Calculated properties

| Compound | Symmetry | Functional | Volume [Å^3/atom] |
|---|---|---|---|
| CoNiSi2 | P4/mmm | SCAN | 10 |